{"formula": "LiNbO3-type magnesium titanium trioxide", "xc": "DFT-PBEsol", "lattice constant a [Å]": 5.070, "lattice constant c [Å]": 13.69, "measured": "a = 5.077, c = 13.716 Å (LiNbO3-type, quenched from 21 GPa and 1600 °C, measured at ambient pressure, powder X-ray diffraction)"}
{"formula": "CaBaGe(100) surface", "sg": "Pnma", "case": "4.2 Å film", "xc": "WC", "surface energy [J/m²]": 0.7}
{"formula": "Cu8AuNi2", "case": "slab model of the (001) surface, about 11 Å thick (on the ordered crystal's own axes), with Pt for the outermost Cu", "xc": "BLYP", "work function [eV]": 4.7}
{"formula": "BiCuO3", "case": "slab model of the (001) surface, about 13 Å thick (on the ordered crystal's own axes), with As for the outermost Bi", "xc": "hybrid DFT (HSE06)", "electron affinity [eV]": 5.5}
{"formula": "Al2MgSe4", "sg": "I-4", "case": "neutral Se(i) center, 56-atom cell", "xc": "DFT (r2SCAN)", "largest shift of a host atom [Å]": 0.914}
{"formula": "Zn5Au(010) surface", "sg": "P2_1/m", "case": "12.0 Å film", "xc": "DFT (r2SCAN)", "work function [eV]": 4.1}
{"formula": "WTaSe4", "sg": "Pmma", "xc": "hybrid DFT (HSE06)", "density of states within about 0.4 eV of the Fermi level [states/eV per atom]": 0.330}
{"formula": "YHSe2", "case": "neutral V(Se) center (4-fold site) in a sheet, 32-atom cell", "xc": "DFT (r2SCAN)", "remark": "doubtful", "electron affinity [eV]": 4.0}
{"formula": "InZr3Hf3", "sg": "P6_3/m", "xc": "DFT-PBEsol", "density of states within about 0.4 eV of the Fermi level [states/eV per atom]": 1.043}
{"formula": "Nb4GaS8", "sg": "F-43m", "case": "neutral Nb vacancy, 26-atom cell", "xc": "DFT (r2SCAN)", "density of states within about 0.4 eV of the Fermi level [states/eV per atom]": 0.436}
{"formula": "GaIn5Sb6", "sg": "P1", "case": "Sn(In) center (site 2 of 3), 1 in 15", "xc": "DFT-PBEsol", "remark": "doubtful", "substitution energy [eV]": 0.5}
{"formula": "HfPt2S3Se3", "sg": "Cm", "case": "sheet, 1 layer", "xc": "r2SCAN+D3(BJ)", "cleavage energy [J/m²]": 0.4}